1. Li$_{13}$Sn$_5$ in P$\bar{3}$m1, -0.8% uniaxial deformation along [1$\bar{1}$00]: DFT-PBEsol density of states within about 0.4 eV of the Fermi energy 0.186 states/eV per atom, energy difference ΔE with respect to the unstrained lattice 0.245 meV/atom, tension-positive uniaxial stress -0.528 GPa
2. ScBi$_3$O$_6$ in R3: DFT (LDA) calculated minimum direct band gap 2.137 eV